crystal  system  method  remark  nearest-neighbour Si_ads–Co_surf distance [angstrom]  nearest-neighbour H_ads–Co_surf distance [angstrom]  nearest-neighbour Cl_ads–Co_surf distance [angstrom]  longest silicon-hydrogen bond length in the adsorbate [angstrom]  Si–Cl bond distance in the adsorbate [angstrom]
SiH3Cl on iPr-amd-precovered Co/Si-terminated CoSi(100) (1.3 iPr-amd/nm²)  1.56 nm² cell, iPr-amd: N,N'-diisopropylacetamidinate  rev-vdW-DF2  it may split as it lands  2.21  1.53  2.37  1.83  2.30